rutile germanium dioxide(110) surface (space group P42/mnm, No. 136), 15.9 Å thick film by SevenNet-l3i5+D3(BJ) (machine-learned potential) → E_surf 1.24 J m-2
Ba3CaTi4O12 (space group Im-3m, No. 229) by r2SCAN meta-GGA (remark: doubtful: the cell and its end members may not have kept one structure) → mixing energy relative to BaTiO3 and CaTiO3 in the Pm-3m structure 8.952 meV per atom
RhCo (space group R-3m) by DFT (PBE) → volume per atom 12.8 A^3/atom
Ta3NbC3Si (space group Immm, No. 71), neutral Ta vacancy (next to 5 C and 1 Si), 32-atom supercell, referenced to the pure elements by MACE-MPA-0 (machine-learned potential) → ΔEf 2.01 eV